DFT results

formula	symmetry	system	functional	remark	result
otherwise H-terminated Si(110)	-	band of the Si-H stretch of SiH bonded to three Si (4 modes per cell) at the reacting site after the step SiCl4(g) → SiCl3* + Cl* (at two bonded surface atoms (bare Si and bare Si)), cell covering 1.3 square nanometres	rev-vdW-DF2	the product may have lower forms	intensity-weighted average harmonic wavenumber 2116 cm⁻¹
clean Ir(111) surface	-	band of the antisymmetric C-H stretch of CH3 bonded to Pt (4 modes per cell) at the reacting site after the step Pt(MeCp)Me3 → Pt(MeCp)Me2* + Me*, cell covering 1.0 square nanometres	r2SCAN+rVV10	such values missed their lab check in r2SCAN+rVV10; other bonds also changed, which the equation doesn't show; the product may have lower forms	intensity-weighted average harmonic wavenumber 3103 cm⁻¹; fundamental frequency in the Morse oscillator model 2971 cm⁻¹; harmonic vibrational frequency upon H-to-D isotopic substitution 2300 cm⁻¹
bare Mo(110)	-	band of the symmetric Mo-C stretch of CH2 bonded to three Mo (mixed with the rock of CH2 bonded to three Mo; 2 modes per cell) at the reacting site after the step Me* → CH2* + H* (earlier: Me is adsorbed alone), 1.1 nm² cell	GGA-PBEsol	such values missed their lab check in r2SCAN+rVV10; the product may have lower forms	intensity-weighted average harmonic wavenumber 520 cm⁻¹
α-cristobalite SiO2(101) with 4.9 single silanols per nm²	-	band of the Si-O stretch of OH bonded to Si (one mode per cell) at the reacting site after the step O-Hf(C5H5)(NMe2)(OH)* + H2O → O-Hf(C5H5)(OH)2* + HNMe2 (earlier: HfCp(NMe2)3 binds at O-H and loses NMe2 as HNMe2, then H2O replaces the grafted group's NMe2 with OH, releasing HNMe2), 1.6 nm² cell	GGA-PBEsol	such values missed their lab check in r2SCAN+rVV10; the product may have lower forms	wave number (harmonic) 936 cm⁻¹
hydroxyl-terminated α-Al2O3(0001) (15.3 μ-OH/nm²)	-	band of the Mo-O stretch of O bonded to Al and Mo (one mode per cell) at the reacting site after the step O-MoF5* + H2O → O-MoF4(OH)* + HF (earlier: MoF6 binds at O-H and loses F as HF), cell covering 1.4 square nanometres	r2SCAN+rVV10	such values missed their lab check in r2SCAN+rVV10; the product may have lower forms	wave number (harmonic) 891 cm⁻¹; harmonic vibrational frequency upon H-to-D isotopic substitution 881 cm⁻¹
zinc-blende AlAs	#216	H interstitial defect next to a C substitutional on As (H_i–C_As), charge 0, C3v symmetry, local vibrational mode: the 3rd highest of 9, a bend or wag of H across its bond to C, 2-fold degenerate	PBEsol at r2SCAN's lattice	-	ω_harm (64-site cell, 1 k-point) 557 cm⁻¹
β-Si3N4(0001) surface terminated with 6.0 NH2 and 6.0 NH per nm²	-	band of the N-H stretch of NH bonded to two Si (one mode per cell) at the reacting site after the step N-H* + HfI4 → N-HfI3* + HI, cell covering 1.5 square nanometres	rev-vdW-DF2	such values missed their lab check in r2SCAN+rVV10; the product may have lower forms	wave number (harmonic) 3411 cm⁻¹
diamond-cubic Ge	Fd-3m	P on Ge's site next to Si on Ge's site, at the measured lattice, charge +1, C3v symmetry, local vibrational mode: the 3rd highest of 3, 2-fold degenerate	HSE06 hybrid DFT	-	ω_harm (64-site cell, 1 k-point) 338 cm⁻¹